rigid-ion Morse (force field) run on Li2ZnTi3O8 in P213, +0.8% biaxial strain in the (001) plane (remark: doubtful: the cell isn't fully relaxed) finished: volume per atom = 10.7 Å³/atom
rev-vdW-DF2 run on VPtS2Se2 in Pm finished: mean density of states in a window of roughly ±0.4 eV centred on EF = 0.460 states/eV per atom, spin polarisation near the Fermi level = 22.74 %, maximum spin magnetic moment on a single atom = 1.126 μ_B
PBEsol run on IrBaRb2O4 in P-4m2, No. 115 finished: volume per atom = 18.4 Å³/atom
PBEsol run on TiSc3C2 in P63/mmc, No. 194, at 6 GPa finished: magnetic moment = 0.18 Bohr magnetons per atom
r2SCAN run on CrHfZr4N6 in C2/m, No. 12 finished: longitudinal sound velocity vl (polycrystalline) = 6.404 km s⁻¹, transverse acoustic velocity vT in polycrystalline form = 3.692 km s⁻¹, θD^el = 520.1 K
r2SCAN run on Pt2Ge3Se5 in R-3m, No. 166, at 6 GPa finished: unit-cell parameter a = 3.796 angstrom, length of lattice vector c = 44.99 angstrom, mass per unit volume = 8.901 g/cc, average nearest-neighbour interatomic distance = 2.633 angstrom, shortest bond length from Pt to its first coordination sphere = 2.585 angstrom, longest center-to-vertex distance in the Pt coordination polyhedron = 2.595 angstrom
SevenNet-l3i5 (machine-learned potential) run on Ag3PdLa4 in Pmm2, No. 25 finished: GH = 9.06 GPa, polycrystalline Young's modulus (Hill) = 25.62 GPa, ν (Hill average) = 0.414, longitudinal sound velocity vl (polycrystalline) = 2.920 km s⁻¹, transverse acoustic velocity vT in polycrystalline form = 1.118 km s⁻¹, θD^el = 124.0 K
HSE06 run on NiRu2Mo in P4/mmm, No. 123 finished: calculated VBM–CBM gap = 0.00 eV